[ωB97X-D3(BJ)] the gas-phase protolysis Pt(OH)F5 + H2O → Pt(OH)2F4 + HF: Pt-O distance (new bond in the first product) = 1.88 Å, Pt-O Mayer bond order (new bond in the first product) = 1.09, Hirshfeld charge on the Pt in the first product = 0.92 e, H-F distance (new bond in the second product) = 0.93 Å, H-F Mayer bond order (new bond in the second product) = 0.97